Simulation summary

formula; case; theory; remark; isotropic ⁹¹Zr HFCC [MHz]
m-ZrO₂; pair made of an oxygen vacancy and a chlorine-for-oxygen substitution, charge -2, spin 1/2, on the O site with 4 Zr at a mean 2.21 Å and the O site with 3 Zr at a mean 2.09 Å, about C1 symmetry, nucleus: Zr with 7 O at 2.05 to 2.40 Å, 5.65 Å from the atom with the most spin; r2SCAN on HSE06 geometries; "hardly checked against measurements for such a metal; much of the isotropic part may be the PAW potential's error; the isotropic part is numerically unsure by about 3 MHz; the orbital term is left out, and may be large; the isotropic part lacks core polarization; in a test radical the isotropic part was over 25% off the all-electron value"; -10.1